First-principles data

DFT (LDA) predicts that the ordered NiGe₀.₅Si₀.₅(100) surface (Pmn2₁, no. 31) (6.8 Å thick) has a surface energy σ of 2.19 J/m².
r2SCAN+rVV10 predicts that the ordered Hf₀.₅Ti₀.₅N(110) surface (P4/mmm, no. 123) (8.7 Å thick) (remark: doubtful: it includes the strain energy of another functional's geometry) has a surface energy σ of 1.84 J/m².
DFT-PBEsol gives the ordered Cd₀.₅Hg₀.₅Se(112̄0) surface (P3m1, no. 156) (8.7 Å thick) a surface energy σ of 0.23 J/m².
As measured, In (I4/mmm) has a mean surface energy of 0.63 J/m² (generally measured just below melting point). PW91 predicts that the (10-11) surface of In (R-3m) (8.6 Å film) (remark: doubtful: it includes the strain energy of another functional's geometry) has a surface energy σ of 0.28 J/m².
DFT-PBEsol gives a (111)-oriented surface of manganese germanide (Mn₃Ge) (Pm3̄m, no. 221) (8.3 Å thick) a surface energy σ of 2.11 J/m².
PET-OMat-S (machine-learned potential) predicts that a (100)-oriented surface of platinum nickel silicide (PtNiSi₂) (Pmn2₁, no. 31) (3.5 Å thick) has a surface energy σ of 1.27 J/m².
DFT (LDA) gives the ordered PbS₀.₅Se₀.₅(112̄0) surface (P3m1, no. 156) (4.2 Å thick) (remark: doubtful: it includes the strain energy of another functional's geometry) a surface energy σ of 0.35 J/m².
PBE+D3 predicts that the (110) surface of chalcopyrite ZnGeP2 (I-42d) (3.9 Å film) (remark: doubtful: it includes the strain energy of another functional's geometry) has a surface energy σ of 0.83 J/m².